Task: estimate the r²SCAN+rVV10 result for KMn4AsTe3 (Cmcm).
Answer: magnetization M 0.00 μ_B/atom